First-principles data

Formula, System, Theory, Remark, ΔH_sub(298 K) [kJ mol⁻¹]
solid Hf(C6H10NO2)2(OtBu)2 (C6H10NO2 has SMILES CC([O-])=CC(=O)N(C)C), "molecular crystal, space group C2/c, Z = 2 in the primitive cell, hypothetical structure based on the Ti analogue", rev-vdW-DF2, this method missed its lab check on differences between like compounds; this functional's sublimation energies depend on the pseudopotentials, 153.3